DFT results

When an O atom (in C5H12CuNO; bonded to C and Cu) of the adsorbed product of the step Si-H* + Cu(dmap)2 → Si-Cu(dmap)* + Hdmap (dmap = 1-dimethylamino-2-propoxo) on Si(100)-(2×1), with one H on each dimer atom (coverage 0.85 per nm²) is calculated with r²SCAN on r²SCAN+rVV10 geometries (remark: the product may have lower forms), the ground-state Bader charge of O is -1.16 e, the net Bader charge of the core-ionized oxygen atom, core-hole charge included is -0.70 e and the increase in the adsorbate's Bader electron population with the core hole (an overestimate of the charge transfer) is 0.32.

When the Al-W pair (Al(Hf)–W(Hf)) in ordered Hf0.5Zr0.5O2 (#7) (polar orthorhombic phase, Hf and Zr in alternate (001) planes, charge -1, spin 1, about C1 symmetry, nucleus: Zr with 7 O at 2.02 to 2.34 Å, 3.41 Å from the atom with the most spin) is calculated with PBEsol on HSE06 geometries (remark: hardly checked against measurements for such a metal; the isotropic part is numerically unsure by about 3 MHz; the isotropic part lacks core polarization), the ⁹¹Zr isotropic hyperfine coupling constant is -6.50 MHz.

When the removal of one surface atom as Ge(g) on initially unpassivated, dimerized germanium (100) in the buckled p(2×2) structure, after adsorbing 12.5 sulfur atoms per nm² (1.28 nm² cell) is calculated with RPBE//r²SCAN+rVV10 (remark: not checked against measurements; a rebuilt layer, which a real surface needn't reach; an upper bound), the ΔE_removal at the most favorable site found, with any ligands drawn from the surface is 4.41 eV.

When a shorted capacitor of tetragonal (P4mm) PbTiO3 (001) between Cu(001) electrodes (16 cation planes thick, ending in TiO2 below and PbO above, fcc Cu strained to fit the film, abrupt single-domain model, polarized toward the top interface, planes counted from the interface that the polarization points away from) is calculated with r²SCAN+rVV10 (remark: not checked against measurements; the electrode is strained by up to 8.7%), the average Bader charge of the cations in cation plane 1 is 2.24 e, the average Bader charge of the cations in cation plane 2 is 1.44 e, the average Bader charge of the cations in cation plane 3 is 2.30 e, the average Bader charge of the cations in cation plane 4 is 1.43 e, the average Bader charge of the cations in cation plane 5 is 2.30 e and the average Bader charge of the cations in cation plane 6 is 1.43 e.